Simulation summary

- tetragonal VTc2Si (#123): DFT (PBEsol) shear elastic modulus 108 GPa, modulus of elasticity in tension 286 GPa
- orthorhombic HgCdAs2P2 (#20): r²SCAN+rVV10 shear elastic modulus 23 GPa, modulus of elasticity in tension 59 GPa
- trigonal V2Mo3O14 (#143): r²SCAN+rVV10 shear elastic modulus 32 GPa, modulus of elasticity in tension 83 GPa
- MnF4 (I41md): r²SCAN+U shear elastic modulus 22 GPa, modulus of elasticity in tension 58 GPa
- monoclinic BaLaMoTcO6 (#7): r²SCAN+U shear elastic modulus 75 GPa, modulus of elasticity in tension 197 GPa
- Fe2Pt3Sn (Cmmm): DFT (r2SCAN) shear elastic modulus 77 GPa, modulus of elasticity in tension 205 GPa
- SrPd2Al2 (I4/mmm): DFT (PBEsol) shear elastic modulus 20 GPa, modulus of elasticity in tension 55 GPa
- tetragonal Mg5Ag2Sb4 (#111): DFT (r2SCAN) shear elastic modulus 21 GPa, modulus of elasticity in tension 54 GPa